Crystal & Space group & Case & Functional & Remark & Result \\
\hline
amorphous In-Zn oxide (In:Zn = 1:2) & - & O atom (of a hydroxyl; neighbours Zn at 2.07 Å (which has 5 O), In at 2.25 Å (5 O), In at 2.26 Å (4 O); H at 0.993 Å; 0.99 Å from the defect) at interstitial H (charge -1; as a hydroxyl; nearest metals Zn at 2.4 Å, Zn at 2.4 Å, Zn at 2.4 Å, Zn at 2.4 Å and In at 2.5 Å) & HSE06 ΔSCF on r2SCAN geometries & a learned potential made the glass; it may ionize in a larger cell; metals trap two of the electrons, and in HSE06 such forms are almost never as stable as charge +1; without the cell's charged background, about 0.2 eV higher per unit of positive charge & O 1s core-level shift (CLS) from the mean O binding energy in the pristine film 1.29 eV \\
a-InGaZnO (In:Ga:Zn = 1:3:2) & - & O atom (of those within 4 Å) whose 1s level changes most at an O vacancy holding two H (charge 0) & LAK ΔSCF on r2SCAN geometries & not checked against measurements; a learned potential made the glass; some sites aren't minima in HSE06; some sites include a lasting rearrangement of the glass & site-averaged O 1s CLS (8 sites, site BE minus mean O BE in the defect-free film) -0.28 eV; lowest O 1s core-level shift among 8 sites, relative to the mean O 1s binding energy of the defect-free film -1.16 eV; maximum ΔEB(O 1s) over 8 sites, referenced to the mean for O in the defect-free film 0.42 eV; 1-standard-deviation spread of the O 1s XPS chemical shift over 8 sites 0.45 eV \\
monoclinic ZrO2 & P21/c & La on Zr's site next to Ti on Zr's site, charge -1, atom: O with 1 Ti at 1.81 Å, 1 Zr at 2.16 Å and 1 La at 2.35 Å, 1.8 Å from the defect & PBEsol ΔSCF on r2SCAN geometries & such values missed their lab check & O 1s core-level shift relative to the same site in the perfect crystal -0.13 eV; O 1s XPS chemical shift vs. the mean of all oxygen sites in the defect-free crystal -0.35 eV \\
a-InGaZnO4 at a low density of 5.53 g/cm³ & - & O atom (neighbours Zn at 1.92 Å (which has 3 O), In at 2.07 Å (6 O), In at 2.14 Å (4 O); 2.65 Å from the defect) at an O vacancy with one H 2.2 Å away (charge -1; as H on metal; the missing O was bonded to 2 In and 1 Ga; the metals nearest to the vacant site are In at 1.4 Å, In at 1.9 Å, Ga at 2.9 Å, Zn at 3.0 Å and Ga at 3.1 Å) & HSE06 ΔSCF on r2SCAN geometries & not checked against measurements; a learned potential made the glass; it may ionize in a larger cell; metals trap two of the electrons, and in HSE06 such forms are almost never as stable as charge +1; without the cell's charged background, about 0.2 eV higher per unit of positive charge & O 1s core-level shift (CLS) from the mean O binding energy in the pristine film -1.06 eV \\